Simulation summary

[PET-OMat-S (machine-learned potential)] Ag5AuCaLa2 [Amm2]: bulk elastic modulus = 48 GPa
[HSE06 hybrid DFT] Br4LiMnNa [I-4]: bulk elastic modulus = 8 GPa
[DFT (PBEsol)] CGa6Ti10 [P-31m]: bulk elastic modulus = 133 GPa
[PET-OMat-S (machine-learned potential)] Al3Ga5P2Sb6 [Pm]: bulk elastic modulus = 51 GPa